Simulation summary

According to GGA-PBEsol, AuCd₂InSe₄ [I4̄2m] has a formation enthalpy of -0.40 eV per atom.
At the HSE06 hybrid DFT level, BaNbSb2 [R-3m] (remark: doubtful: it includes the strain energy of another functional's geometry) shows a formation enthalpy of -0.49 eV per atom.
At the r2SCAN meta-GGA level, Ti2W2AgCu5 [P4mm] shows a formation enthalpy of 0.14 eV per atom.
According to r2SCAN meta-GGA, KCrS₂O₈ [P3̄] has a formation enthalpy of -1.89 eV per atom. Experimentally, KCrS2O8 (phase not stated) has a formation enthalpy of -2351 kJ/mol (298 K).
At the GGA-PBEsol level, HfNbCS [P3m1] shows a formation enthalpy of -1.20 eV per atom.
According to DFT-LDA, Ca₂Co₃Au [R3̄m] has a formation enthalpy of -0.13 eV per atom.
At the rev-vdW-DF2 level, W₂VMoS₈ [Imm2] shows a formation enthalpy of -1.00 eV per atom.
According to LAK, RuPt₂PdSi₄ [Pm] (remark: doubtful: it includes the strain energy of another functional's geometry) has a formation enthalpy of -0.58 eV per atom.